Calculated properties

formula & symmetry & system & functional & density of states within about 0.4 eV of the Fermi energy [states/eV per atom] \\
\hline
hexagonal Ni2Cu7 intermetallic & P-62m, hexagonal & Pd(Cu) center (13-fold site), 7.14% Pd-doped & DFT (r2SCAN) & 0.645 \\